DFT results

tetragonal (P42/nmc) Hf0.5Zr0.5O2 with N on 3.12% of the anion sites and compensating vacancies on 1.56% of the O sites, clamped to the polar phase's (111) plane at +2% biaxial strain, in its own lowest orientation, one quasi-random Hf16Zr16O61N2 cell / r2SCAN+rVV10 (remark: not checked against measurements; the tetragonal cell is distorted, and is tetragonal only on average) / calculated band-gap energy (counting any defect levels): 4.15 eV
Co_i in amorphous Ge2As3Se5, q = -1, EF = Eg/2 above the VBM, average of the lowest-energy sites of all cells / PBEsol on r2SCAN geometries (remark: not checked against measurements; a learned potential made the glass; the guest binds to a flaw of the glass in some cells) / solution energy with bulk cobalt as the reference state: 0.65 eV / insertion energy relative to an isolated Co atom: -5.17 eV
initially bare GaAs(110), after adsorbing 1.5 F per nm², reaction 1/2 F2(g) → F(surface), 1.35 nm² cell / r2SCAN+rVV10 (remark: this method missed its lab check on metals; a rebuilt layer, which a real surface needn't reach) / mean reaction energy between zero coverage and this coverage: -3.26 eV
monolayer-H-terminated 4H-SiC(000-1), one H per surface C atom, after adsorbing 12.2 O per nm², removal of one surface atom as SiO(g), lateral cell area of 0.98 nm² / HSE06//r2SCAN+rVV10 (remark: not checked against measurements; a rebuilt layer, which a real surface needn't reach; an upper bound; on the hexagonally stacked one of this polytype's two terraces) / removal energy of the most easily removed site found, with surface species providing any ligands: 11.33 eV
underdense amorphous InGaZnO4 of density 5.53 g/cm³, Ga atom (neighbours O at 1.84, 1.84, 1.84 and 1.85 Å; nearest metal Zn at 2.98 Å; 3.2 Å from the defect) at interstitial H (charge +1; as a hydroxyl; nearest metals In at 2.7 Å, In at 2.8 Å, In at 3.0 Å, Ga at 3.2 Å and Ga at 3.3 Å) / LAK ΔSCF on r2SCAN geometries (remark: not checked against measurements; a learned potential made the glass; includes a lasting rearrangement of the glass; without the cell's charged background, about 0.2 eV higher per unit of positive charge) / Ga 2p BE shift vs. mean Ga BE of the defect-free film: 0.07 eV
O vacancy with added H near the amorphous HfO2/amorphous Al2O3 interface, a-HfO2 side of interface 1, d = 1.9 Å / HSE06 (remark: one site in one model; the passivant doesn't stay bonded at the defect) / total spin magnetization in charge state +3: 0.00 Bohr magnetons / H–O bond length, the shortest bond of the H atom, in charge state +3: 0.961 angstrom / intrinsic atomic orbital charge, H atom, q = +3: 0.35 e
Zr at the fcc Cu Σ13 (510)[001] symmetric tilt boundary, solute coverage of one atom per 0.98 nm² / r2SCAN (remark: only its sign was checked against measurements) / ΔW_sep per solute atom (Rice-Wang), as-cleaved solute site, negative for embrittlement: 1.38 eV / solute-induced change in work of separation, without solute migration to a more stable surface site: 0.23 J/m²
bare wurtzite ZnO(10-10), ordered monolayer of the phosphonic acid C6H7O3P (R-PO(OH)2 → RPO3H* + H*, R = phenyl, H* on a surface anion), 2.39 molecules per nm², 2 per cell / rev-vdW-DF2 (remark: this kind of calculation missed its lab check; protons moved, so the layer isn't quite the equation's product) / monolayer height, measured from the uncoated surface's highest atom to the molecules' highest atom with H omitted: 5.8 angstrom